formula & symmetry & case & method & surface energy γ [J m⁻²] \\
\hline
intermetallic Fe3Co & Cmmm, No. 65 & (010)-oriented surface, 8.1-Å-thick slab & PBE & 2.38 \\